{"formula": "SiFI adsorbed on Si-terminated ZrSi2(021) (axes c < a < b)", "xc": "r²SCAN+rVV10//rev-vdW-DF2", "remark": "the same calculation in rev-vdW-DF2 missed its lab check", "ΔE_form (ref. HF(g), SiH4(g), HI(g), H2(g)) [eV]": -3.05}
{"formula": "Si vacancy near the interface of HfO2/SiO2 on Si0.75Ge0.25(001) strained to Si", "case": "1.7 Å into the Si0.75Ge0.25 from interface 1, the upper (001) face of Si0.75Ge0.25 against SiO2, at a site bonded to 1 Ge + 3 Si, Fermi level at the VBM of Si0.75Ge0.25, against Si", "xc": "HISS", "remark": "one site in one model; a nearby site is lower; a lower state of another sort isn't counted; includes a wider rearrangement of the stack; not checked against measurements", "formation energy, charge state 0 [eV]": 3.71}
{"formula": "Al(C2H5)(acac) adsorbed on Al/Co-terminated CoAl(110)", "case": "acac: acetylacetonate", "xc": "RPBE//rev-vdW-DF2", "remark": "the same calculation in rev-vdW-DF2 missed its lab check; the program warned about an electronic state", "formation energy referenced to solid Al and gas-phase CH4, H2O and H2 [eV]": 6.00}
{"formula": "acac adsorbed on Al-terminated θ-CuAl2(001) precovered with 10.9 O per nm²", "case": "1.46 nm² cell, acac: acetylacetonate", "xc": "optB88-vdW//rev-vdW-DF2", "remark": "the same calculation in rev-vdW-DF2 missed its lab check on clean surfaces; the surface itself rearranges; the layer has a lower arrangement that the search missed; may include a further rebuilding of the surface", "formation energy referenced to gas-phase CH4, H2O and H2 [eV]": 2.20, "shift in adsorption energy vs. the clean surface (positive if weaker) [eV]": 0.01}
{"formula": "SiCl2I surface species on tetragonal MoSi2(110) with Mo and Si in the outermost layer", "xc": "RPBE//rev-vdW-DF2", "remark": "the same calculation in rev-vdW-DF2 missed its lab check", "ΔE_form (ref. HCl(g), SiH4(g), HI(g), H2(g)) [eV]": -2.97}
{"formula": "adsorbed CH3CHCH on the Si-terminated (011) facet of IrSi (axes chosen so that b < a < c)", "xc": "RPBE//rev-vdW-DF2", "remark": "the same calculation in rev-vdW-DF2 missed its lab check", "formation energy relative to CH4(g) and H2(g) [eV]": 3.20}
{"formula": "an O vacancy near the interface of amorphous Al2O3 on amorphous InGaZnO4", "case": "1.6 Å into the amorphous InGaZnO4 from interface 2, at a site bonded to 2 In + 2 Zn, Fermi level at the VBM of amorphous InGaZnO4, against O2 molecules", "xc": "HISS", "remark": "one site in one model; includes a wider rearrangement of the stack; not checked against measurements", "formation energy, charge state +1 [eV]": 1.19}
{"formula": "Cp adsorbed on Co(0001)", "xc": "rev-vdW-DF2", "remark": "this method missed its lab check", "formation energy relative to CH4(g) and H2(g) [eV]": 4.25}
{"formula": "N-for-O substitution in amorphous In-Zn oxide with 1 In to every 1 Zn", "case": "O site originally coordinated by three Zn (1.92, 1.96, 2.04 Å) and one In (2.21 Å), E_F at the CBM, referenced to ½N2 and ½O2", "xc": "HISS", "remark": "a learned potential made the glass; not checked against measurements, and a related check on crystals missed; a single hole may be bound too weakly; one site in one model", "formation energy of the defect in the 0 charge state [eV]": 4.83}
{"formula": "BHOC(CF3)(CHC(CF3)(O)) surface species on Ru(0001)", "xc": "r²SCAN+rVV10//rev-vdW-DF2", "remark": "the same calculation in rev-vdW-DF2 missed its lab check; some starts fell apart, so it may be short-lived", "formation energy with respect to gaseous BH3, H2O, CH4, HF and H2 [eV]": 5.53}
{"formula": "SiHOC(CH3)(CHC(CH3)(O)) adsorbed on Si-terminated MnP-type RhSi(011) (axes b < a < c)", "xc": "optB88-vdW//rev-vdW-DF2", "remark": "the same calculation in rev-vdW-DF2 missed its lab check", "ΔE_form (ref. CH4(g), H2O(g), SiH4(g), H2(g)) [eV]": 1.95}
{"formula": "nitrogen-on-oxygen substitutional defect in amorphous indium-gallium-zinc oxide (In:Ga:Zn molar ratio of 3:1:1)", "case": "O site originally coordinated by three Zn (1.96, 2.06, 2.14 Å) and one In (2.08 Å), E_F at the CBM, relative to ½N2 and ½O2", "xc": "DFT-r2SCAN", "remark": "a learned potential made the glass; not checked against measurements, and a related check on crystals missed; a single hole may be bound too weakly; one site in one model", "formation energy of the defect in the 0 charge state [eV]": 4.27}
{"formula": "interstitial F in amorphous In-Ga oxide (In:Ga = 1:2)", "case": "at a site where it rests at charge -1 as a fluoride ion, with F bonded to Ga at 2.00 Å, In at 2.17 Å, Fermi level at the conduction band minimum, against ½F2", "xc": "DD-PBE0", "remark": "a learned potential made the glass; not checked against measurements; one site in one model", "formation energy of the defect in the -1 charge state [eV]": -3.37}
{"formula": "N on O's site in amorphous In-Ga-Zn oxide (In:Ga:Zn = 1:3:2)", "case": "at an O site originally bonded to Ga at 1.85 Å, In at 2.09 Å, In at 2.09 Å, Fermi level at the conduction band minimum, against ½N2 and ½O2", "xc": "HSE06 (relaxed in HSE06)", "remark": "a learned potential made the glass; not checked against measurements, and a related check on crystals missed; one site in one model", "formation energy of the defect in the +1 charge state [eV]": 5.34, "formation energy of the defect in the 0 charge state [eV]": 4.74}
{"formula": "cyclic adsorbate C(CH3)(SiH)CHCHCHCH on the Si termination of HfSi(210) (lattice constants a > c > b)", "xc": "rev-vdW-DF2", "remark": "this method missed its lab check", "formation energy referenced to gas-phase CH4, SiH4 and H2 [eV]": 5.21}
{"formula": "interstitial molecular N2 in amorphous indium gallium oxide (In:Ga = 1:5)", "case": "void-adjacent site where it sits as molecular N2 in charge state 0, neither N bonded to a metal, E_F at the CBM, relative to N2 gas", "xc": "HISS", "remark": "a learned potential made the glass; not checked against measurements; without dispersion; one site in one model", "formation energy of the defect in the 0 charge state [eV]": 0.76}
{"formula": "NH2N on W(110)", "xc": "rev-vdW-DF2", "remark": "this method missed its lab check", "formation energy relative to NH3(g) and H2(g) [eV]": -0.48}
{"formula": "SiN(C(CH3)(NCH3))(CH3) adsorbed on Ir(111)", "xc": "optB88-vdW//rev-vdW-DF2", "remark": "the same calculation in rev-vdW-DF2 missed its lab check", "ΔE_form (ref. CH4(g), NH3(g), SiH4(g), H2(g)) [eV]": 1.43}
{"formula": "AlH(CH3) adsorbed on Al-terminated Al3Ta(110)", "xc": "rev-vdW-DF2", "remark": "this method missed its lab check", "energy of formation from Al(s) and CH4(g) [eV]": 0.04}
{"formula": "cyclo[CH(SiCl)CHCHCHCH] adsorbate on C54-structured TiSi2(111) with Si termination", "xc": "optB88-vdW//rev-vdW-DF2", "remark": "the same calculation in rev-vdW-DF2 missed its lab check; some starts fell apart, so it may be short-lived", "ΔE_form (ref. HCl(g), SiH4(g), CH4(g), H2(g)) [eV]": 4.31}
{"formula": "Hf(N(CH3)2)2(NH3) adsorbed on Hf/N-terminated HfN(100)", "xc": "rev-vdW-DF2", "remark": "this method missed its lab check; the program warned about an electronic state", "formation energy referenced to solid Hf and gas-phase CH4, NH3 and H2 [eV]": 0.28}
{"formula": "CH3C(O)CHC(CH2)O on Mo(111)", "xc": "rev-vdW-DF2", "remark": "this method missed its lab check", "formation energy referenced to gas-phase CH4, H2O and H2 [eV]": 2.47}
{"formula": "H2O impurity (one molecule, intact or as two OH) in underdense amorphous InGaZnO4 (5.53 g/cm³)", "case": "at a site beside a void where it rests at charge 0 as two hydroxyls, with O bonded to Ga at 1.94 Å, In at 2.27 Å, and O bonded to Zn at 1.94 Å, In at 2.09 Å, Fermi level at the conduction band minimum, against water vapour", "xc": "DD-PBE0", "remark": "a learned potential made the glass; not checked against measurements, and a related check on crystals missed; without dispersion; one site in one model", "formation energy of the defect in the 0 charge state [eV]": -1.48}
{"formula": "surface-bound Al(N(CH3)2)2 on RuAl(100) with aluminum termination", "xc": "RPBE//rev-vdW-DF2", "remark": "the same calculation in rev-vdW-DF2 missed its lab check", "formation energy referenced to solid Al and gas-phase CH4, NH3 and H2 [eV]": 3.63}
{"formula": "adsorbed SiCl2CH3 on the Si-terminated (011) facet of PtSi (axes chosen so that b < a < c)", "xc": "optB88-vdW//rev-vdW-DF2", "remark": "the same calculation in rev-vdW-DF2 missed its lab check", "ΔE_form (ref. CH4(g), SiH4(g), HCl(g), H2(g)) [eV]": -2.74}
{"formula": "adsorbed cyclic CCHCHCHCH on the NiAl(110) surface exposing both Al and Ni", "xc": "rev-vdW-DF2", "remark": "this method missed its lab check", "formation energy relative to CH4(g) and H2(g) [eV]": 6.00}
{"formula": "N-for-O substitution in amorphous In-Ga oxide with 3 In to every 1 Ga", "case": "at an O site with original In–O bond lengths of 2.14, 2.19 and 2.28 Å, E_F at the CBM, referenced to ½N2 and ½O2", "xc": "DFT-r2SCAN", "remark": "a learned potential made the glass; not checked against measurements, and a related check on crystals missed; a single hole may be bound too weakly; one site in one model", "formation energy of the defect in the 0 charge state [eV]": 4.68}
{"formula": "O vacancy holding two H in amorphous In-Ga-Zn oxide (In:Ga:Zn = 10:1:1)", "case": "site average, E_F at the conduction-band edge, referenced to ½O2 and ½H2", "xc": "DD-PBE0", "remark": "a learned potential made the glass; not checked against measurements", "formation energy of the defect in the +2 charge state [eV]": 2.25, "formation energy of the defect in the 0 charge state [eV]": 3.74}
{"formula": "SiH3 adsorbed on Rh(111) with an Cl precoverage of 6.0 nm⁻²", "case": "A = 1.01 nm²", "xc": "r²SCAN+rVV10//rev-vdW-DF2", "remark": "the same calculation in rev-vdW-DF2 missed its lab check on clean surfaces; a bond is so stretched that an adsorbate may be little more than its pieces; an adsorbed state may be short-lived; the slab's lower magnetic state isn't used", "formation energy relative to SiH4(g) and H2(g) [eV]": -2.06}
{"formula": "F on O's site in amorphous In-Zn oxide (In:Zn = 1:5)", "case": "at an O site originally bonded to Zn at 1.95 Å, Zn at 1.96 Å, Zn at 1.96 Å, Zn at 2.01 Å, Fermi level at the conduction band minimum, against ½F2 and ½O2", "xc": "DD-PBE0", "remark": "a learned potential made the glass; not checked against measurements; one site in one model; includes a lasting rearrangement of the glass", "formation energy of the defect in the -1 charge state [eV]": 1.57}
{"formula": "Mo((CH3)3CN)2(N(CH3)2)(NH3) adsorbed on Mo/N-terminated β-Mo2N(001)", "xc": "optB88-vdW//rev-vdW-DF2", "remark": "the same calculation in rev-vdW-DF2 missed its lab check; the program warned about an electronic state; some starts fell apart, so it may be short-lived", "formation energy referenced to solid Mo and gas-phase CH4, NH3 and H2 [eV]": 3.03}
{"formula": "interstitial O2 molecule in 2:1:1 amorphous In-Ga-Zn oxide (ratio In:Ga:Zn)", "case": "at a site beside a void where it rests at charge 0 as a triplet O2 molecule, with O bonded to In at 2.54 Å, In at 2.57 Å, and O bonded to no metal, Fermi level at the conduction band minimum, against O2 gas", "xc": "HSE06 (relaxed in HSE06)", "remark": "a learned potential made the glass; not checked against measurements, and a related check on crystals missed; without dispersion; one site in one model", "formation energy of the defect in the 0 charge state [eV]": 1.73, "formation energy of the defect in the -1 charge state [eV]": 0.76}